{"compound": "Pt₂SnBi", "space_group": "P6̄m2", "system": "(112̄0)-oriented surface, 10.6 Å film", "method": "r2SCAN+SOC", "remark": "doubtful", "electronic density of states near the Fermi level (within about 0.2 eV) [states/eV per atom]": 0.479}
{"compound": "W₂Mo₅", "space_group": "I4/mmm", "method": "r2SCAN+SOC", "remark": "doubtful", "electronic density of states near the Fermi level (within about 0.2 eV) [states/eV per atom]": 0.478}
{"compound": "Sr₂Ag₂In", "space_group": "C2/c", "system": "(010)-oriented surface, 12.2 Å film", "method": "PBEsol", "electronic density of states near the Fermi level (within about 0.2 eV) [states/eV per atom]": 0.720}
{"compound": "MgScZn₃", "space_group": "Cmcm", "method": "PBEsol", "electronic density of states near the Fermi level (within about 0.2 eV) [states/eV per atom]": 0.546, "Voigt–Reuss–Hill shear modulus [GPa]": 44.10, "polycrystalline Young's modulus (Hill) [GPa]": 110.0, "Poisson's ratio (Hill)": 0.247, "longitudinal wave speed cL in a polycrystal [km s⁻¹]": 5.037, "speed of sound (shear waves, polycrystal) [km s⁻¹]": 2.918}
{"compound": "Pd5CuIn4", "space_group": "P4/mmm", "system": "(110) surface, 9.1 Å film", "method": "SOGGA", "remark": "doubtful", "electronic density of states near the Fermi level (within about 0.2 eV) [states/eV per atom]": 0.474}
{"compound": "Y2ScGe2", "space_group": "P4/mbm", "system": "(100) surface, 7.3 Å film", "method": "PBEsol", "electronic density of states near the Fermi level (within about 0.2 eV) [states/eV per atom]": 1.223}
{"compound": "Ta₂Ge", "space_group": "Pnma", "system": "(100)-oriented surface, 10.2 Å film", "method": "PBEsol", "electronic density of states near the Fermi level (within about 0.2 eV) [states/eV per atom]": 0.615}
{"compound": "FeN2", "space_group": "Pnnm", "method": "r2SCAN+SOC", "electronic density of states near the Fermi level (within about 0.2 eV) [states/eV per atom]": 0.552}
{"compound": "RuIr₂Co₂", "space_group": "P3̄m1", "system": "(101̄0)-oriented surface, 9.2 Å film", "method": "PBEsol", "electronic density of states near the Fermi level (within about 0.2 eV) [states/eV per atom]": 1.228, "spin polarization near the Fermi level [%]": -19.06, "maximum spin magnetic moment on a single atom [μ_B]": 1.871}
{"compound": "Y₄Sc₃", "space_group": "I4/mmm", "system": "(101)-oriented surface, 6.8 Å film", "method": "optPBE-vdW", "electronic density of states near the Fermi level (within about 0.2 eV) [states/eV per atom]": 2.094}
{"compound": "CaYPd₄Al₂", "space_group": "P6̄m2", "method": "LDA", "electronic density of states near the Fermi level (within about 0.2 eV) [states/eV per atom]": 0.511}
{"compound": "TaWMoSi₆", "space_group": "I4mm", "system": "(110)-oriented surface, 6.8 Å film", "method": "r2SCAN+SOC", "electronic density of states near the Fermi level (within about 0.2 eV) [states/eV per atom]": 0.588}
{"compound": "Y₂Ni₂Cu₃", "space_group": "C2/m", "system": "(100)-oriented surface, 13.2 Å film", "method": "LDA", "electronic density of states near the Fermi level (within about 0.2 eV) [states/eV per atom]": 0.556}
{"compound": "L12 NbIr₃", "method": "r2SCAN", "electronic density of states near the Fermi level (within about 0.2 eV) [states/eV per atom]": 0.344, "average Fermi velocity [10⁵ m/s]": 6.540}
{"compound": "Co3Si", "space_group": "I4/mmm", "method": "HSE06", "electronic density of states near the Fermi level (within about 0.2 eV) [states/eV per atom]": 0.172, "spin polarization near the Fermi level [%]": 32.23, "maximum spin magnetic moment on a single atom [μ_B]": 2.046}
{"compound": "TlNi₃O₆", "space_group": "C2/m", "system": "(010)-oriented surface, 4.2 Å film", "method": "r2SCAN+rVV10", "electronic density of states near the Fermi level (within about 0.2 eV) [states/eV per atom]": 0.820}
{"compound": "Ba₃Au₄", "space_group": "Immm", "system": "(100)-oriented surface, 10.9 Å film", "method": "LDA", "electronic density of states near the Fermi level (within about 0.2 eV) [states/eV per atom]": 0.560}
{"compound": "CrRu₂", "space_group": "Pnma", "system": "(100)-oriented surface, 5.1 Å film", "method": "r2SCAN", "electronic density of states near the Fermi level (within about 0.2 eV) [states/eV per atom]": 1.108}
{"compound": "ScAu₂Si", "space_group": "Cmcm", "system": "(110)-oriented surface, 11.1 Å film", "method": "HISS", "electronic density of states near the Fermi level (within about 0.2 eV) [states/eV per atom]": 0.335}
{"compound": "YSc2Al6", "space_group": "P6/mmm", "system": "(10-10) surface, 20.1 Å film", "method": "SG4", "electronic density of states near the Fermi level (within about 0.2 eV) [states/eV per atom]": 0.469}
{"compound": "TiVW", "space_group": "P4/nmm", "method": "HSE06", "electronic density of states near the Fermi level (within about 0.2 eV) [states/eV per atom]": 1.064}
{"compound": "AuAsTe₄", "space_group": "C2/m", "system": "(010)-oriented surface, 8.4 Å film", "method": "BLYP", "electronic density of states near the Fermi level (within about 0.2 eV) [states/eV per atom]": 0.481}
{"compound": "Y₂ZnAl", "space_group": "Fm3̄m", "method": "HSE06", "electronic density of states near the Fermi level (within about 0.2 eV) [states/eV per atom]": 0.435, "average Fermi velocity [10⁵ m/s]": 5.181}
{"compound": "MnFe2Co", "space_group": "P-6m2", "method": "vdW-DF-C09", "electronic density of states near the Fermi level (within about 0.2 eV) [states/eV per atom]": 1.415, "average Fermi velocity [10⁵ m/s]": 2.661, "maximum spin magnetic moment on a single atom [μ_B]": 0.001}
{"compound": "Ti₂Ta₂Nb₂C₃", "space_group": "C2/m", "system": "(001)-oriented surface, 21.7 Å film", "method": "PBEsol", "electronic density of states near the Fermi level (within about 0.2 eV) [states/eV per atom]": 0.602}
{"compound": "VNi₃", "space_group": "Pmmn", "system": "(100)-oriented surface, 8.1 Å film", "method": "MS1", "electronic density of states near the Fermi level (within about 0.2 eV) [states/eV per atom]": 0.827}
{"compound": "CaZn", "space_group": "R-3m", "method": "PBEsol", "electronic density of states near the Fermi level (within about 0.2 eV) [states/eV per atom]": 0.768, "average Fermi velocity [10⁵ m/s]": 4.712}
{"compound": "SnTe₃", "space_group": "P4/nmm", "system": "(101)-oriented surface, 8.3 Å film", "method": "HSE06", "remark": "doubtful", "electronic density of states near the Fermi level (within about 0.2 eV) [states/eV per atom]": 0.248}
{"compound": "Ca6Pd5Ag", "system": "(010) film, about 15 Å thick ({110} on the underlying cubic axes)", "method": "r2SCAN", "remark": "doubtful", "electronic density of states near the Fermi level (within about 0.2 eV) [states/eV per atom]": 0.309}
{"compound": "W2Pt3Pd", "space_group": "Pmm2", "system": "(110) surface, 4.5 Å film", "method": "r2SCAN", "electronic density of states near the Fermi level (within about 0.2 eV) [states/eV per atom]": 0.765}
{"compound": "L21 ZrCu₂In", "system": "(110)-oriented surface, 6.7 Å film", "method": "SG4", "electronic density of states near the Fermi level (within about 0.2 eV) [states/eV per atom]": 0.658}
{"compound": "CrIr", "space_group": "P4/mmm", "system": "(101)-oriented surface, 6.4 Å film", "method": "r2SCAN", "electronic density of states near the Fermi level (within about 0.2 eV) [states/eV per atom]": 1.077, "spin polarization near the Fermi level [%]": 43.94, "maximum spin magnetic moment on a single atom [μ_B]": 3.342}